Simulation summary

short-circuited metal-insulator-metal stack (metal: Pt(111), insulator: wurtzite Al0.67Sc0.33N(0001)), 8 cation planes thick, ordered alloy with zigzag chains of the rarer cation, fcc Pt strained to fit the film, abrupt single-domain model, with W in place of the metal of the electrode's first plane at its top interface; PBEsol on r2SCAN+rVV10 geometries (remark: not checked against measurements; an electrode reconstructed; such voltages were far off in lab checks, mostly with the wrong sign); V_bi at D = 0 (top electron barrier minus bottom) -0.82 V